r²SCAN gives cubic Si in Fd-3m (isotropic in-plane tensile strain, (111) orientation, out-of-plane lattice spacing optimized) a strain energy (at 24% biaxial strain) of 942.1 meV/atom.